First-principles data

HfSc2Cu3Al6 (C2/m) by PET-MAD-S 1.6 (machine-learned potential) -> formation energy -0.4 eV per atom
Ga3AlP3As (Amm2) by DFT (PBEsol) -> formation energy -0.4 eV per atom
intermetallic Nb2VMo (Fm-3m) by MACE-MPA-0 (machine-learned potential) -> formation energy 0.0 eV per atom
K2Li2TiTe4 (potassium lithium titanium telluride) (C222) by rev-vdW-DF2 -> formation energy -1.0 eV per atom
HfNI (P4/nmm) by r²SCAN+rVV10 -> formation energy -1.7 eV per atom
La2Ge2S (R-3m) by PET-OMAD-S (machine-learned potential) -> formation energy -1.3 eV per atom
intermetallic NbMoW (Imma) by HSE06 hybrid DFT -> formation energy 0.1 eV per atom
intermetallic SrZnSn (P63/mmc) by r2SCAN meta-GGA -> formation energy -0.6 eV per atom